First-principles data

With RPBE, we obtain for S at the Σ5 (310)[001] symmetric tilt grain boundary in fcc Ir (1.07 solute atoms per nm²) (remark: the same calculation in r2SCAN missed its lab check) a solute segregation energy from its most stable site in bulk Ir to the most favourable segregation site (negative for exothermic segregation) of -1.80 eV.